Co₃InPbSn (space group P6/mmm) by DFT-r2SCAN -> largest atom-resolved magnetic moment 1.30 μB, μ_0M 0.00 T, magnitude of the spin polarisation of the Fermi-level density of states 0.0 %, ferromagnetic stabilization energy relative to the lowest competing magnetic order -40 meV per magnetic atom
ordered Ba₀.₅Ca₀.₅MnO₃ (space group P31c) by r²SCAN+U -> largest atom-resolved magnetic moment 2.57 μB, μ_0M 0.00 T, ferromagnetic stabilization energy relative to the lowest competing magnetic order -17 meV per magnetic atom